α-titanium tribromide
functional: optB88-vdW
net moment: 0.25 μB/atom

CuIrNi₂ [Pmmm]
functional: optB86b-vdW
net moment: 0.07 μB/atom

Cl₄CrFe₂InO₄, 2D form
functional: DFT-PBE
remark: not the ground state
net moment: 0.96 μB/atom

α-MnTe [P63/mmc], (10-10) surface, 11.0 Å film
functional: DFT (LDA)
remark: not the ground state
net moment: 2.04 μB/atom

MnS (manganese sulfide) [I4/mmm]
functional: DFT (LDA)
net moment: 1.95 μB/atom

Co (cobalt) [Fm-3m], (111) face, thickness t = 12.0 Å
functional: DFT-PBEsol
net moment: 1.63 μB/atom

(010)-oriented CoFe surface [P2₁/m], thickness t = 7.9 Å
functional: DFT-PBEsol
net moment: 2.23 μB/atom

Co₂B (dicobalt boride), thin film exposing the (101) face, t ≈ 8 Å, outermost B atoms replaced with C
functional: WC
net moment: 0.65 μB/atom

(11-20)-oriented AlCCrNb surface [P-6m2], thickness t = 7.4 Å
functional: DFT-PBEsol
remark: doubtful
net moment: 0.23 μB/atom

(10-10)-oriented FeNi surface [R-3m], thickness t = 5.0 Å
functional: DFT-PBEsol
net moment: 1.80 μB/atom

(101)-oriented As₂CaCo₂ surface [I4/mmm], thickness t = 3.7 Å
functional: DFT-PBEsol
net moment: 0.00 μB/atom

(100)-oriented rutile vanadium dioxide surface [P4₂/mnm], thickness t = 13.7 Å
functional: HSE03
net moment: 0.33 μB/atom